Calculated properties

Within HSE06 with spin-orbit coupling where it matters, averaged at 300 K, over all directions, triclinic Cu3Ga3Si5P8S4 (space group P1) is found to have a HSE06 mean hole effective mass m_h* of 0.91 mₑ. rhombohedral CaMg3Te4 (space group R-3m) was studied in HSE06 with spin-orbit coupling where it matters, averaged at 300 K, over all directions, where its HSE06 mean hole effective mass m_h* equals 0.51 mₑ.